Calculated properties

MnLi₃H₇ (Cm, No. 8) by r2SCAN meta-GGA -> average volume per atom 7.2 Å³/atom